Q: What does r²SCAN+rVV10 give for Ho4In3 (I4/mmm, #139) (remark: 4f moments left out)?
A: The magnetic moment is 0.19 μB/atom.

Task: estimate the r2SCAN result for Sc5Se4S (I4/m, #87).
Answer: magnetic moment 0.00 μB/atom

Q: What does r2SCAN give for GdRhTe (F-43m, #216)?
A: The magnetic moment is 2.33 μB/atom.

Task: estimate the r2SCAN result for Sc2SbP (R-3m, #166).
Answer: magnetic moment 0.00 μB/atom

Q: What does r²SCAN+U give for BaAg2O4 (I41/a, #88)?
A: The magnetic moment is 0.00 μB/atom.

Q: What does r2SCAN give for Zr3Pd4Bi4 (I-42m, #121)?
A: The magnetic moment is 0.00 μB/atom.

Task: estimate the PBEsol result for FeAlSi2 (Cmcm, #63).
Answer: magnetic moment 0.00 μB/atom

Q: What does r2SCAN give for majindeite (Mg2Mo3O8)?
A: The magnetic moment is 0.00 μB/atom.